Computed values

When a (110)-oriented surface of ZnCuLaMg (space group F-43m) (film thickness 12.2 Å) is calculated with vdW-DF (remark: doubtful: it includes the strain energy of another functional's geometry), the surface energy is 1.08 J/m².
We ran BEEF-vdW on a (10-11)-oriented surface of AgPd4 (space group R-3m) (film thickness 9.5 Å) (remark: doubtful: it includes the strain energy of another functional's geometry) and found that its surface energy is 1.38 J/m².
We ran r²SCAN on a (010)-oriented surface of SnNb2Hf (space group P21/m) (film thickness 5.4 Å) and found that its surface energy is 2.05 J/m².
We ran MS-PBEl on a (100)-oriented surface of molybdenum diphosphide (space group Cmc21) (film thickness 6.2 Å) (remark: doubtful: it includes the strain energy of another functional's geometry) and found that its surface energy is 2.32 J/m².
When a (100)-oriented surface of SnSc5Te5 (space group C2/m) (film thickness 18.4 Å) is calculated with GGA-PBEsol, the surface energy is 1.08 J/m².
We ran LDA on a (001)-oriented surface of InCaF6 (space group Fm-3m) (film thickness 17.2 Å) (remark: doubtful: it includes the strain energy of another functional's geometry) and found that its surface energy is 0.41 J/m².
When a (100)-oriented surface of CuHfGe2 (space group P4/nmm) (film thickness 3.8 Å) is calculated with r²SCAN, the surface energy is 1.43 J/m².
We ran MS-PBEl on a (101)-oriented surface of AuLaO (space group P4/nmm) (film thickness 10.6 Å) (remark: doubtful: it includes the strain energy of another functional's geometry) and found that its surface energy is 0.52 J/m².